Crystal & Space group & Theory & Result \\
\hline
CoKCs₂F₆ & Immm & DFT-HSE06 & sizes of the largest moments within atomic spheres (Co) 3.22 μB; sizes of the largest moments within atomic spheres (F) 0.10 μB \\
Zn₅Pt₂Sc₄ & P2/m & DFT-r2SCAN & reflectance (450 nm) 47 %; reflectance (550 nm) 52 %; reflectance (633 nm) 64 %; reflectance (650 nm) 65 % \\
Bi₂PdCa & P4/nmm & r2SCAN+rVV10 & resistivity times mean free path along worst axis 56.9 ×10⁻¹⁶ Ω m² \\
ULiI₄ & C2/m & DFT-HSE06 & calculated band gap 2.06 eV \\